Simulation summary

Formula, Case, Method, Cell parameter a [Å], Nearest-neighbor distance averaged over all atoms [Å], out-of-plane distance between the outermost atoms [Å]
Mn3Rh, "(111) film, thickness ≈ 8 Å", DFT (PBEsol), 5.023, 2.340, 6.230